DFT results

When cubic intermetallic PdIn (space group Pm-3m) (+3% biaxial strain in the (111) plane, other dimensions held) is calculated with DFT-PBEsol, the density of states N(E) averaged over approximately EF ± 0.2 eV is 0.388 states/eV per atom, the average Fermi velocity is 9.209 10⁵ m/s, the E_strain is 24.74 meV per atom and the average in-plane stress (σxx + σyy)/2 (tensile > 0) is 7.598 GPa.
We ran vdW-DF3-opt1 on C6H10BrNPbS2 (space group P-1) (remark: doubtful: it includes the strain energy of another functional's geometry) and found that its formation enthalpy is -0.23 eV per atom.
We ran HLE17 on tetragonal intermetallic Y2Pt2In (space group P4/mbm) (+3% biaxial strain in the (001) plane, other dimensions held) (remark: doubtful) and found that its density of states N(E) averaged over approximately EF ± 0.2 eV is 0.570 states/eV per atom.
We ran DFT-HSE06 on orthorhombic gallium vanadium oxide (GaVO4) (space group Cmcm) (+1.5% uniaxial strain along [100]) and found that its theoretical direct gap Eg,dir is 4.915 eV, its E_strain is 1.702 meV per atom and its uniaxial stress (tension positive) is 3.217 GPa.
We ran DFT-PBEsol on tetragonal intermetallic Ti3Ru2Fe (space group P4/mmm) and found that its density of states N(E) averaged over approximately EF ± 0.2 eV is 0.324 states/eV per atom.
When orthorhombic intermetallic Mg3HfTi2Ag6 (space group Cmmm) (+2% uniaxial strain along [100]) is calculated with DFT-PBEsol, the net magnetization is 0.20 μ_B/atom.
In the lab, Nb (Im-3m) shows a band gap of 0 eV (a metal, no gap). We ran GW (G0W0@PBEsol) on Nb (space group Im-3m) and found that its theoretical VBM–CBM gap is 0.00 eV.
We ran MACE-MPA-0 (machine-learned potential) on monoclinic HgAg2SiSe2Te2 (space group Pm) (-2.4% uniaxial strain along [001]) and found that its E_strain is 1.718 meV per atom and its uniaxial stress (tension positive) is -0.746 GPa.
We ran r²SCAN+rVV10 on monoclinic C10O10Re2 (space group C2/c) and found that its theoretical VBM–CBM gap is 3.14 eV.
We ran SevenNet-0 (machine-learned potential) on tetragonal barium lanthanum oxide (Ba2La2O5) (space group P4/mmm) and found that its average volume per atom is 20.9 A^3/atom.
When tetragonal nickel aluminum selenide (Ni5AlSe2) (space group I4/mmm) (+0.75% biaxial strain in the (001) plane) is calculated with r²SCAN+rVV10, the average volume per atom is 14.4 A^3/atom.
We ran PET-OMAD-S (machine-learned potential) on rhombohedral ordered GaP0.2As0.8 (space group R-3m) and found that its elastic constant C44 is 47.01 GPa, its ν (Hill average) is 0.344, its polycrystalline longitudinal elastic wave velocity vl is 4.316 km s⁻¹, its polycrystalline transverse sound velocity is 2.105 km s⁻¹ and its elastic Debye temperature θD is 267.6 K.